First-principles data

Calculations on O6 Sc1 Ti2 Y1 (P3m1, no. 156) with SevenNet-l3i5 (machine-learned potential) yield a formation energy of -3.03 eV per atom.

Calculations on Cu1 F1 P1 Sn1 (P4/mmm, no. 123) with WC yield a formation energy of -0.65 eV per atom.

With MACE-MPA-0+D3(BJ) (machine-learned potential), we obtain for Ga2 Se1 Te1 (R3m, no. 160) (under biaxial strain of -1.5% in the (0001) plane, other dimensions fixed) a lowest ω_opt(Γ) (< 0 if imaginary) of 52.48 1/cm.

Calculations on Ru2 Ti1 W1 (P4/mmm, no. 123) (biaxial ε∥ = -3%, (001) plane) with DFT (r2SCAN) yield an out-of-plane strain ε⊥ for the (001) orientation of 3.677 %.

Calculations on Al1 Mo6 Pt1 (P4̄m2, no. 115) (ε_[100] = -3%, uniaxial) with DFT (PBE) yield a computed bandgap energy of 0.00 eV.

With DFT (PBEsol), we obtain for Mg1 Te3 Zn2 (P4̄m2, no. 115) (sheared by +4.5% between the [100] and [001] axes) a computed minimum direct band gap of 1.342 eV.

With DFT-LDA, we obtain for Cu1 Mg1 S2 (P4̄m2, no. 115) a Debye characteristic temperature from elastic data of 204.7 K.

Calculations on Bi1 Cl1 Mg2 (R3m, no. 160) with DFT (PBE) yield a volumetric mass density of 4.372 g/cc, an average nearest-neighbor distance of 2.667 Å, an a-axis lattice constant of 4.912 Å, a unit cell dimension c of 15.98 Å and an average distance from the Mg site to its 4 nearest neighbors of 2.821 Å.

Calculations on Li8HfO6 (R-3) (+2% biaxial strain in the (0001) plane, other dimensions held) with GLLB-SC yield a hole effective mass (harmonic mean over directions) of 1.568 m_0.

With GFN1-xTB (tight binding), we obtain for Mo3 Re1 S8 (Pmm2, no. 25) (biaxial ε∥ = -3%, (010) plane) (remark: doubtful: it relaxed to a cell whose proportions differ from the given one's by over 8%) a DOS within ~0.4 eV of EF of 0.234 states/eV per atom, an energy relative to the unstrained structure of 18.71 meV per atom and an average in-plane normal stress (+ tensile, − compressive) of -5.732 GPa.

With PET-MAD-S 1.6 (machine-learned potential), we obtain for TaNbC2 (R-3m) (+2.25% biaxial strain in the (0001) plane, other dimensions held) an energy relative to the unstrained structure of 17.42 meV per atom and an average in-plane normal stress (+ tensile, − compressive) of 11.03 GPa.

Calculations on CSi3 (P-4m2) with DFT (PBEsol) yield a volume per atom of 14.5 Å3/atom.

With DFT (PBE), we obtain for t-ZrO₂ (uniaxial [110] strain of +1%, laterally clamped) an average nearest-neighbor distance of 2.081 Å, a minimum distance from O to its nearest neighbors of 2.081 Å and a d_max from O to its first coordination shell of 2.081 Å.

Calculations on TaCr4C5 (R-3m) (spins ferromagnetic) with DFT (PBEsol) yield a largest single-site spin moment (m_max) of 1.452 μB.

When Eu1 Te1 (Fm-3m) is measured, the bulk modulus is 35.7 GPa (77.6 K). Calculations on Eu1 Te1 (Fm3̄m, no. 225) with PET-OMat-S (machine-learned potential) yield a bulk modulus K of 35 GPa.

With rev-vdW-DF2, we obtain for Ge1 Si7 Sn2 (R3m, no. 160) (biaxial ε∥ = -1.5%, (0001) plane) a DOS within ~0.2 eV of EF of 0.088 states/eV per atom, an energy relative to the unstrained structure of 5.369 meV per atom and an average in-plane normal stress (+ tensile, − compressive) of -2.395 GPa.